First-principles data

We ran r²SCAN+rVV10 with independent particles and HSE06's gap, where absorption reaches 1 per μm on InCaBr3 [Cmcm, No. 63] (remark: by direct transitions alone, 0.31 eV above the indirect gap) and found that its photon energy at α = 1 × 10⁴ cm⁻¹ is 4.06 eV.
When TiCdCs2Se4 [Imm2, No. 44] is calculated with r²SCAN with independent particles and HSE06's gap, where absorption reaches 1 per μm, the photon energy at α = 1 × 10⁴ cm⁻¹ is 3.13 eV.
We ran r²SCAN with independent particles and HSE06's gap, where absorption reaches 1 per μm on KAsP2O8 [P-3] (remark: by direct transitions alone, 0.30 eV above the indirect gap) and found that its photon energy at α = 1 × 10⁴ cm⁻¹ is 5.72 eV.
When Mo2Hg2O7 [P-1, No. 2] is calculated with r²SCAN with independent particles and HSE06's gap, where absorption reaches 1 per μm (remark: by direct transitions alone, 0.31 eV above the indirect gap), the photon energy at α = 1 × 10⁴ cm⁻¹ is 3.53 eV.
When Cs2P3 [Fmmm, No. 69] is calculated with r²SCAN+rVV10 with independent particles and HSE06's gap, where absorption reaches 1 per μm (remark: by direct transitions alone, 0.46 eV above the indirect gap), the photon energy at α = 1 × 10⁴ cm⁻¹ is 1.83 eV.
We ran r²SCAN with independent particles and G0W0's gap, where absorption reaches 1 per μm on SnBa3H2 [Cmcm, No. 63] (gap: G0W0, wavelength: 1064, thickness: 500) and found that its photon energy at α = 1 × 10⁴ cm⁻¹ is 0.57 eV.
We ran r²SCAN+rVV10 with independent particles and HSE06's gap, where absorption reaches 1 per μm on AgKSe [P63/mmc, No. 194] and found that its photon energy at α = 1 × 10⁴ cm⁻¹ is 1.14 eV.
When LiPS4 [C2/m, No. 12] (gap: HSE06, wavelength: 589, thickness: 500) is calculated with r²SCAN+rVV10 with independent particles and HSE06's gap, where absorption reaches 1 per μm (remark: by direct transitions alone, 0.39 eV above the indirect gap), the photon energy at α = 1 × 10⁴ cm⁻¹ is 3.82 eV.
We ran r²SCAN with independent particles and HSE06's gap, where absorption reaches 1 per μm on Mg2BaP2 [P-3m1, No. 164] (remark: by direct transitions alone, 0.71 eV above the indirect gap) and found that its photon energy at α = 1 × 10⁴ cm⁻¹ is 2.49 eV.
When chalcopyrite CdGeP2 [I-42d] is calculated with r²SCAN+rVV10 with independent particles and HSE06's gap, where absorption reaches 1 per μm, the photon energy at α = 1 × 10⁴ cm⁻¹ is 1.95 eV.
When GaGeP [Pmn21] (gap: HSE06, wavelength: 589, thickness: 500) is calculated with r²SCAN with independent particles and HSE06's gap, where absorption reaches 1 per μm (remark: by direct transitions alone, 0.56 eV above the indirect gap), the photon energy at α = 1 × 10⁴ cm⁻¹ is 1.99 eV.
We ran an independent-particle absorption spectrum (r²SCAN, shifted to HSE06's gap) on K3As [P63/mmc, No. 194] (remark: by direct transitions alone, 0.13 eV above the indirect gap) and found that its photon energy at α = 1 × 10⁴ cm⁻¹ is 0.83 eV.